r²SCAN predicts that the (1 1 0) surface plane of Sc$_{3}$NiZn$_{2}$ in P4/mmm (6.8 Å thick film) has a work function of 3.80 eV. SevenNet-l3i5 (machine-learned potential) gives Ba$_{2}$La$_{6}$Te$_{5}$S$_{3}$ in Imm2 an E$_{f}$ of -1.72 eV atom⁻¹.